compound & symmetry & case & method & remark & result \\
\hline
Mo6Ag & Fmmm & (010)-oriented surface, 8.8 Å thick layer & BEEF-vdW & doubtful: it includes the strain energy of another functional's geometry & surface energy per unit area 2.43 J m-2 \\
CoCu2 & P2/m & (001)-oriented surface, 18.5 Å thick layer & r²SCAN & - & density of electronic states g(E) within roughly 0.2 eV on either side of the Fermi level 0.571 states/eV per atom; spin polarisation near the Fermi level -47.38 %; maximum local spin moment 1.987 Bohr magnetons \\